DFT results

formula, symmetry, case, experimental value, method, remark, result
Ga1 Mg1 Si1 Y3, I4/mmm, -, -, DFT-HSE06, -, DOS near E_F (about ±0.4 eV) 0.510 states/eV per atom; shear modulus (VRH average) 26.72 GPa; VRH-averaged elastic modulus E 69.77 GPa; highest zone-center phonon frequency of the computed cell 247.6 cm^-1; mixing energy relative to MgY3Ga2 and MgY3Si2 in the P4/mmm structure 10.16 meV atom⁻¹; ν_H 0.306
N6 Ti1 Zr5, P-3m1, -, -, HISS, -, DOS near E_F (about ±0.4 eV) 0.290 states/eV per atom
C2 Nb1 Ta1 W1, P2/m, -, -, DFT-HSE06, -, DOS near E_F (about ±0.4 eV) 0.382 states/eV per atom; highest zone-center phonon frequency of the computed cell 678.9 cm^-1
Al1 C1 La3, Pm-3m, -, -, DFT (LDA), -, DOS near E_F (about ±0.4 eV) 0.748 states/eV per atom
C1 N5 Ta6, P-6m2, -, -, DFT-PBEsol, -, DOS near E_F (about ±0.4 eV) 0.272 states/eV per atom; shear modulus (VRH average) 245.6 GPa; VRH-averaged elastic modulus E 597.7 GPa; C11 659.7 GPa; C12 203.9 GPa; C13 149.3 GPa
Nb3 W2, Fmmm, -, -, DFT (LDA), -, DOS near E_F (about ±0.4 eV) 0.883 states/eV per atom
SrZnInGa2, C2, -, -, DFT-r2SCAN, -, DOS near E_F (about ±0.4 eV) 0.289 states/eV per atom
Re1 Se3 Te1 W1, P3m1, -, -, DFT (LDA), -, DOS near E_F (about ±0.4 eV) 0.487 states/eV per atom; largest on-site spin moment 0.008 μB
ordered TaW0.5Mo0.5, P4/mmm, -, -, DFT-PBEsol, -, DOS near E_F (about ±0.4 eV) 0.732 states/eV per atom
L10 MnPd, P4/mmm, +1% uniaxial strain along [001], "unstrained MnPd (CuAuI type, P4/mmm): ordered moment 4.4 μB (for Mn, 298 K, neutron diffraction)", v2-sregTM, -, DOS near E_F (about ±0.4 eV) 0.412 states/eV per atom; largest on-site spin moment 3.908 μB
Hf1 Si1 W1, P4/nmm, -, -, DFT-HSE06, -, DOS near E_F (about ±0.4 eV) 0.447 states/eV per atom; highest zone-center phonon frequency of the computed cell 377.1 cm^-1
Ag1 Cu2 In1 Sn8, I4/mmm, -, -, optB86b-vdW, -, DOS near E_F (about ±0.4 eV) 0.435 states/eV per atom
C2 Pd1, Pa-3, at the lattice parameters of PdN2, -, DFT (LDA), -, DOS near E_F (about ±0.4 eV) 0.297 states/eV per atom
Ge4 Nb3 Ti1 Zr4, I-42m, -, -, DFT-HSE06, -, DOS near E_F (about ±0.4 eV) 0.409 states/eV per atom
Al1 In1 Mn1, Imma, -, -, r2SCAN+SOC, not the ground state, DOS near E_F (about ±0.4 eV) 0.503 states/eV per atom; largest on-site spin moment 3.256 μB; magnitude of the largest atomic orbital magnetic moment 0.009 μB
FeIr5, Cmmm, +1.2% uniaxial strain along [100], -, DFT-HSE06, -, DOS near E_F (about ±0.4 eV) 0.619 states/eV per atom; largest on-site spin moment 3.669 μB; strain-induced change in total energy 2.273 meV atom⁻¹; uniaxial stress σ (positive in tension) 4.547 GPa
Ge1 Zn2, Fm-3m, -, -, DFT-HSE06, -, DOS near E_F (about ±0.4 eV) 0.155 states/eV per atom; highest zone-center phonon frequency of the computed cell 191.2 cm^-1
Al6 Co3 Ni1 Ti2, I4mm, at 3 GPa, -, DFT-HSE06, -, DOS near E_F (about ±0.4 eV) 0.328 states/eV per atom
Pt5 W1, P2/m, -, -, vdW-DF2, -, DOS near E_F (about ±0.4 eV) 1.025 states/eV per atom
Cr1 Ir6 Mo2 Zn3, Cmmm, -, -, WC, -, DOS near E_F (about ±0.4 eV) 0.584 states/eV per atom
Cu2 Ni1 P4 Pt1 Sr4, Imm2, +1% (001) biaxial strain, -, DFT-r2SCAN, doubtful, DOS near E_F (about ±0.4 eV) 0.295 states/eV per atom
Ba1 Ni2 O7 Pb2, I4/mmm, -, -, DFT-r2SCAN, not the ground state, DOS near E_F (about ±0.4 eV) 0.190 states/eV per atom; degree of spin polarisation around E_F 34.55 %; largest on-site spin moment 1.693 μB
Cu1 Mn2 Pd3, P4/mmm, -, -, HSEsol, doubtful: it relaxed to a cell whose proportions differ from the given one's by over 8%, DOS near E_F (about ±0.4 eV) 0.212 states/eV per atom; largest on-site spin moment 4.439 μB
Ba2 Br5, Ibam, "-2.25% biaxial strain in (001), no Poisson relaxation", -, rev-vdW-DF2, -, DOS near E_F (about ±0.4 eV) 0.269 states/eV per atom; strain-induced change in total energy 7.140 meV atom⁻¹; mean biaxial stress (tension positive) -1.623 GPa